Computed values

Q: What does HSEsol give for double perovskite AgBr6Cs2Ga?
A: The calculated E_gap is 0.95 eV.